Calculated properties

amorphous Al2O3 surface bearing 7.2 OH groups per nm², reaction Ru(C6H6)(chd) → Ru(C6H6)* + chd (with further changes of bonds; Ru(C6H6)(chd) = (benzene)(1,3-cyclohexadiene)ruthenium), A = 1.11 nm², P = 10 Pa by transition-state theory on optB88-vdW//r2SCAN+rVV10 (remark: r2SCAN+rVV10 missed its lab check on sticking probabilities; a lower path may exist; crowded by its periodic images; includes a surface proton's move; one patch of a glass that a learned potential made; other bonds change too; the slab has a lower form; with estimated vibrations) -> log10 of the net rate per site in s⁻¹ at 150 °C, for this reaction in the absence of competing ones -13.5, log10 of the net rate per site in s⁻¹ at 250 °C, for this reaction in the absence of competing ones -11.4, log10 of the net rate per site in s⁻¹ at 350 °C, for this reaction in the absence of competing ones -9.9, log10 of the net rate per site in s⁻¹ at 450 °C, for this reaction in the absence of competing ones -8.9
H-covered 4H-SiC(11-20), reaction SiH3(g) + H* → SiH4(g) (abstraction by a radical) at a surface Si atom, 1.07 nm² cell by ωB97M-V//r2SCAN+rVV10 (remark: r2SCAN+rVV10 missed its lab check on barriers; a barrierless path may exist) -> forward reaction barrier from the adsorbed state 0.34 eV, transition-state energy relative to the separated reactants 0.14 eV, reverse barrier from the adsorbed products 0.38 eV, max(Ej − Ei) over all states i and later states j of the reaction path, including the desorbed state 0.34 eV
amorphous SiO2 slab bearing 4.1 OH per square nanometer of surface, band of the symmetric C-H stretch of CH3 bonded to C (3 modes per cell) at the reacting site before the step O-H* + O-Hf(NEtMe)3* → (O)2Hf(NEtMe)2* + HNEtMe (earlier: Hf(NEtMe)4 binds at O-H and loses NEtMe as HNEtMe), supercell cross-section 1.5 nm² by r2SCAN+rVV10 (remark: not checked against measurements; one small patch, and a learned potential made the glass) -> integrated IR absorption intensity per cell, polarised along the surface normal 20 km/mol
formation of the Al(SiH3)⁺/SiH3⁻ ion pair in electron collisions with free Al(SiH3)2 molecules by CCSD(T)//ωB97X-D3(BJ) (remark: not checked against measurements) -> minimum energy thermochemically required for the reaction at 0 K 7.71 eV